crystal	space group	case	method	remark	result
Sb₂S₂Se	No. 166	-	PET-MAD-S 1.6+D3(BJ) (machine-learned potential)	-	elastic stiffness coefficient c44 22.32 GPa; Poisson's ratio νH in the Hill approximation 0.264
GaSc₃N₂	No. 194	-	PET-OMat-S (machine-learned potential)	-	elastic stiffness coefficient c44 73.50 GPa; Poisson's ratio νH in the Hill approximation 0.217; polycrystalline longitudinal elastic wave velocity vl 7.228 km s⁻¹; shear sound speed (polycrystalline) 4.344 km s⁻¹; θD from the mean sound velocity 586.6 K
Nb₃HfC₂P₂	No. 156	-	MACE-MPA-0 (machine-learned potential)	-	elastic stiffness coefficient c44 153.5 GPa; Poisson's ratio νH in the Hill approximation 0.269; polycrystalline longitudinal elastic wave velocity vl 6.928 km s⁻¹; shear sound speed (polycrystalline) 3.893 km s⁻¹; θD from the mean sound velocity 535.1 K
MnFe3Pt12	Im-3m	-	GGA-PBEsol	not the ground state	elastic stiffness coefficient c44 125.2 GPa; maximum site-projected spin moment 3.816 μB; Poisson's ratio νH in the Hill approximation 0.325; polycrystalline longitudinal elastic wave velocity vl 4.589 km s⁻¹; shear sound speed (polycrystalline) 2.339 km s⁻¹; θD from the mean sound velocity 320.6 K
CuRuP	No. 216	on the lattice of RuPtP	r²SCAN	-	elastic stiffness coefficient c44 54.45 GPa; Poisson's ratio νH in the Hill approximation 0.332; polycrystalline longitudinal elastic wave velocity vl 5.307 km s⁻¹; shear sound speed (polycrystalline) 2.663 km s⁻¹; θD from the mean sound velocity 365.2 K
HgRbK₃P₂	No. 160	-	PET-MAD-S 1.6 (machine-learned potential)	-	elastic stiffness coefficient c44 4.46 GPa; Poisson's ratio νH in the Hill approximation 0.331; polycrystalline longitudinal elastic wave velocity vl 2.986 km s⁻¹; shear sound speed (polycrystalline) 1.502 km s⁻¹; θD from the mean sound velocity 150.9 K
SnMg₂S₂Te	No. 156	-	PET-MAD-S 1.6 (machine-learned potential)	-	elastic stiffness coefficient c44 27.29 GPa; Poisson's ratio νH in the Hill approximation 0.289; polycrystalline longitudinal elastic wave velocity vl 4.524 km s⁻¹; shear sound speed (polycrystalline) 2.464 km s⁻¹; θD from the mean sound velocity 289.1 K
SrLi₂GeSe₄	No. 121	-	PET-OMat-S (machine-learned potential)	-	elastic stiffness coefficient c44 17.97 GPa; Poisson's ratio νH in the Hill approximation 0.285; polycrystalline longitudinal elastic wave velocity vl 3.704 km s⁻¹; shear sound speed (polycrystalline) 2.031 km s⁻¹; θD from the mean sound velocity 231.1 K
Al₆AuAgTi₈	No. 139	-	MACE-MPA-0 (machine-learned potential)	-	elastic stiffness coefficient c44 103.9 GPa; Poisson's ratio νH in the Hill approximation 0.290; polycrystalline longitudinal elastic wave velocity vl 6.351 km s⁻¹; shear sound speed (polycrystalline) 3.453 km s⁻¹; θD from the mean sound velocity 451.6 K
CuTa₂CS₂	No. 156	-	SevenNet-0 (machine-learned potential)	-	elastic stiffness coefficient c44 32.62 GPa; Poisson's ratio νH in the Hill approximation 0.376; polycrystalline longitudinal elastic wave velocity vl 4.638 km s⁻¹; shear sound speed (polycrystalline) 2.069 km s⁻¹; θD from the mean sound velocity 283.7 K
Sn₄Co₂Y₃	No. 174	-	PET-OMat-S (machine-learned potential)	-	elastic stiffness coefficient c44 52.54 GPa; Poisson's ratio νH in the Hill approximation 0.275; polycrystalline longitudinal elastic wave velocity vl 4.388 km s⁻¹; shear sound speed (polycrystalline) 2.445 km s⁻¹; θD from the mean sound velocity 289.9 K
In₂ZnNb₃	No. 123	-	SG4	-	elastic stiffness coefficient c44 97.32 GPa; Poisson's ratio νH in the Hill approximation 0.320; polycrystalline longitudinal elastic wave velocity vl 5.084 km s⁻¹; shear sound speed (polycrystalline) 2.615 km s⁻¹; θD from the mean sound velocity 334.1 K